formula  symmetry  theory  remark  energy of mixing from CaGa2SiN4 and CaGa2SiP4 in the I-42m structure [meV/atom]
orthorhombic CaGa2N2P2Si  Fmm2, orthorhombic  GGA-PBEsol  doubtful: the cell and its end members may not have kept one structure  118.3
monoclinic CaGa2NP3Si  Cm, monoclinic  r²SCAN  doubtful: the cell and its end members may not have kept one structure  31.84